First-principles data

With r²SCAN + T-matrix and Boltzmann transport, we obtain for Al-site As (As$_{Al}$) in AlN (aluminum nitride) (charge state -1, 1 unpaired electron, free-carrier scattering neglected, defect concentration 1×10²⁰ cm⁻³, directionally averaged) (remark: this method missed its lab check on dopants that give free carriers; the defect's scattering is probably a little low; leaves out scattering by the defect's spin or reorientation) a phonon thermal conductivity at 300 K with defect-induced force-constant changes but no mass difference of 130 W/(m K).
Calculations on the Fe interstitial (Fe$_{i}$) in alpha-alumina (1 × 10^20 defects per cm^3, each with charge +1 and 3 unpaired electrons, no scattering by free carriers, mean over crystal directions) with PBEsol (partly with r²SCAN force constants) + T-matrix and Boltzmann transport (remark: the same calculation in r2SCAN missed its lab check on dopants that give free carriers; the defect's scattering is probably a little low; leaves out scattering by the defect's spin or reorientation; sensitive to a small gap between the defect's levels) yield a κ$_{lat}$ at 300 K with defect-induced IFC changes alone (defect mass set to zero) of 27.3 W/(m K).
With r²SCAN + T-matrix and Boltzmann transport, we obtain for the Li interstitial (Li$_{i}$) in diamond (carbon) (electrically neutral, paramagnetic with 1 unpaired e⁻) (remark: this method missed its lab check; leaves out scattering by the defect's spin or reorientation) a 300 K lattice thermal conductivity at a defect density of 1E17 cm-3 of 2330 W/(m K), a κ$_{lat}$(300 K) at a defect concentration of 1×10¹⁸ cm⁻³ of 2270 W/(m K), a lattice thermal conductivity κ$_l$ (300 K, 1e19 defects/cm³) of 1860 W/(m K), a κ$_{latt}$(300 K) at a defect concentration of 1×10²⁰ cm⁻³ of 988 W/(m K) and a κ$_{ph}$ (T = 300 K, n$_{def}$ = 1 × 10²¹ cm⁻³) of 446 W/(m K).
Calculations on interstitial C in wurtzite ZnO in P63mc (charge +1, 1 unpaired electron, no free-carrier scattering, 1e20 defects/cm³) with PBEsol (partly with r²SCAN force constants) + T-matrix and Boltzmann transport (remark: the same calculation in r2SCAN missed its lab check on dopants that give free carriers; the defect's scattering is probably a little low; leaves out scattering by the defect's spin or reorientation; from a small supercell, whose images affect the defect strongly; rough, as an atom is too loosely held to be harmonic) yield an in-plane (⊥ c) lattice thermal conductivity at 300 K of 28.7 W/(m K) and a phonon thermal conductivity parallel to the c-axis at T = 300 K of 31.1 W/(m K).
Calculations on Ga-site Co (Co$_{Ga}$) in rhombohedral ZnInGaO$_4$ (indium gallium zinc oxide) in R3m (ordered structure, neutral charge state, 2 unpaired electrons, defect concentration 1×10²⁰ cm⁻³) with HSE06 (partly with r²SCAN force constants) + T-matrix and Boltzmann transport (remark: the same calculation in r2SCAN missed its lab check; leaves out scattering by the defect's spin or reorientation; the real, disordered material conducts heat much less well) yield a phonon thermal conductivity parallel to the c-axis at T = 300 K of 17.6 W/(m K).
With r²SCAN + T-matrix and Boltzmann transport, we obtain for Al-site Hf (Hf$_{Al}$) in AlSb (aluminum antimonide) (+1 charge state, 1 × 10²⁰ defects per cm³, excluding phonon scattering by free carriers) (remark: this method missed its lab check on dopants that give free carriers; the defect's scattering is probably a little low) a phonon thermal conductivity at 300 K with defect-induced force-constant changes but no mass difference of 27.0 W/(m K).
With PBEsol (partly with r²SCAN force constants) + T-matrix and Boltzmann transport, we obtain for the F interstitial (F$_{i}$) in 4H-silicon carbide in P6$_3$mc (4H, q = +1, without phonon-carrier scattering, n$_{def}$ = 1×10²⁰ cm⁻³) (remark: the same calculation in r2SCAN missed its lab check on dopants that give free carriers; the defect's scattering is probably a little low; rough, as an atom is too loosely held to be harmonic) an in-plane (⊥ c) lattice thermal conductivity at 300 K of 239 W/(m K) and a phonon thermal conductivity parallel to the c-axis at T = 300 K of 221 W/(m K).
With PBEsol (partly with r²SCAN force constants) + T-matrix and Boltzmann transport, we obtain for V on In's site in zinc-blende InAs in F-43m (neutral, 2 unpaired electrons) (remark: the same calculation in r2SCAN missed its lab check; leaves out scattering by the defect's spin or reorientation; the host's gap nearly or wholly closes in this functional) a 300 K lattice thermal conductivity at a defect density of 1E17 cm-3 of 20.8 W/(m K), a κ$_{lat}$(300 K) at a defect concentration of 1×10¹⁸ cm⁻³ of 20.7 W/(m K), a lattice thermal conductivity κ$_l$ (300 K, 1e19 defects/cm³) of 19.7 W/(m K), a κ$_{latt}$(300 K) at a defect concentration of 1×10²⁰ cm⁻³ of 14.8 W/(m K) and a κ$_{ph}$ (T = 300 K, n$_{def}$ = 1 × 10²¹ cm⁻³) of 7.35 W/(m K).